{"compound": "paramontroseite VO2", "space_group": "Pnma, #62", "method": "HSE", "magnetic moment per atom [μB/atom]": 0.33}
{"compound": "VGd2AsO8", "space_group": "I-4m2, #119", "system": "1/1 superlattice", "method": "HSE", "magnetic moment per atom [μB/atom]": 1.17}
{"compound": "manganese nickel nitride (MnNiN)", "space_group": "P2/m, #10", "system": "1/1 superlattice", "method": "MGGAC", "magnetic moment per atom [μB/atom]": 0.73}
{"compound": "intermetallic Fe4Pt6CoNi", "space_group": "P4/mmm, #123", "system": "1/1 superlattice", "method": "HSE", "magnetic moment per atom [μB/atom]": 1.57}
{"compound": "intermetallic HfMn2Co2Zn", "space_group": "P-4m2, #115", "system": "2/2 superlattice", "method": "GGA-PBEsol", "magnetic moment per atom [μB/atom]": 0.67}
{"compound": "intermetallic TaCo2", "space_group": "Fd-3m, #227", "method": "GGA-PBEsol", "magnetic moment per atom [μB/atom]": 0.20}
{"compound": "intermetallic Hf4MnFeIr2", "space_group": "P4/mmm, #123", "system": "1/1 superlattice", "method": "GGA-PBEsol", "magnetic moment per atom [μB/atom]": 0.11}
{"compound": "FePdNi4", "space_group": "P-3m1", "system": "1 + 1 superlattice", "method": "AM05", "magnetic moment per atom [μB/atom]": 0.92}
{"compound": "MnCdSe2", "space_group": "P-3m1", "system": "3 + 3 superlattice", "method": "HSE", "remark": "not the ground state", "magnetic moment per atom [μB/atom]": 1.25}
{"compound": "NbCo4Cu", "space_group": "F-43m", "method": "DFT-LDA", "magnetic moment per atom [μB/atom]": 0.44}
{"compound": "MgNbCo2", "space_group": "Fm-3m", "method": "DFT-LDA", "magnetic moment per atom [μB/atom]": 0.14}
{"compound": "intermetallic Cr2Fe4CoRu", "space_group": "P-4m2, #115", "system": "1/1 superlattice", "method": "vdW-DF2", "remark": "doubtful: the cells may be in different spin or electronic states, so their differences needn't come from the stated change", "magnetic moment per atom [μB/atom]": 0.14}
{"compound": "intermetallic Fe2CoNi2Ir7", "space_group": "Cmm2, #35", "system": "2/2 superlattice", "method": "HSE", "magnetic moment per atom [μB/atom]": 1.00}
{"compound": "intermetallic PtPdFe3", "space_group": "I4mm, #107", "method": "r²SCAN", "magnetic moment per atom [μB/atom]": 1.86}
{"compound": "calcium cobalt gold silicide (CaCoAuSi2)", "space_group": "I-4m2, #119", "method": "DFT-LDA", "magnetic moment per atom [μB/atom]": 0.13}
{"compound": "intermetallic Co4Ag2AlSn", "space_group": "P4/mmm, #123", "system": "2/2 superlattice", "method": "DFT-LDA", "magnetic moment per atom [μB/atom]": 0.31}
{"compound": "iron cobalt carbide (FeCoC)", "space_group": "P2/m, #10", "system": "1/1 superlattice", "method": "vdW-DF", "magnetic moment per atom [μB/atom]": 0.51}
{"compound": "intermetallic TaMnNi2", "space_group": "I4/mmm, #139", "method": "MS-B86bl", "magnetic moment per atom [μB/atom]": 0.67}
{"compound": "intermetallic MoIrCo2", "space_group": "Amm2, #38", "method": "TASK", "remark": "doubtful", "magnetic moment per atom [μB/atom]": 0.49}
{"compound": "GaInFe2Ru2Cr2", "space_group": "P-4m2, #115", "system": "1/1 superlattice", "method": "r²SCAN", "magnetic moment per atom [μB/atom]": 0.98}
{"compound": "rutile CoF2", "method": "GGA-PBEsol", "magnetic moment per atom [μB/atom]": 1.00}
{"compound": "MnCuNaTeSe", "space_group": "P3m1, #156", "system": "2/2 superlattice", "method": "r²SCAN", "magnetic moment per atom [μB/atom]": 1.00}
{"compound": "ZnMnSr2O2SeS", "space_group": "P3m1, #156", "system": "2/2 superlattice", "method": "N12-SX", "magnetic moment per atom [μB/atom]": 0.62}
{"compound": "FePt4Pd3", "space_group": "I4/mmm", "method": "PBEsol+SOC", "magnetic moment per atom [μB/atom]": 0.61}
{"compound": "RuMnAs2P2", "space_group": "P2/m, #10", "system": "1/1 superlattice", "method": "MS-PBEl", "magnetic moment per atom [μB/atom]": 0.17}
{"compound": "strontium iron copper oxide (Sr2FeCuO4)", "space_group": "Amm2, #38", "system": "1/1 superlattice", "method": "AM05+U", "magnetic moment per atom [μB/atom]": 0.57}
{"compound": "intermetallic VFe2NiPt", "space_group": "P2/m, #10", "system": "1/1 superlattice", "method": "r²SCAN", "remark": "doubtful", "magnetic moment per atom [μB/atom]": 0.93}
{"compound": "intermetallic WCo4Pt", "space_group": "F-43m, #216", "method": "r²SCAN", "magnetic moment per atom [μB/atom]": 1.04}
{"compound": "intermetallic FePtCo2Pd8", "space_group": "Pm, #6", "method": "r²SCAN", "magnetic moment per atom [μB/atom]": 0.85}
{"compound": "intermetallic NbMo2Co3", "space_group": "P-6m2, #187", "method": "DFT-LDA", "magnetic moment per atom [μB/atom]": 0.19}
{"compound": "manganese iron tungsten phosphide (MnFeW2P4)", "space_group": "P-3m1, #164", "system": "1/1 superlattice", "method": "r²SCAN", "magnetic moment per atom [μB/atom]": 0.49}
{"compound": "intermetallic Ti4CrMoCo2", "space_group": "P4/mmm, #123", "system": "1/1 superlattice", "method": "r²SCAN", "magnetic moment per atom [μB/atom]": 0.32}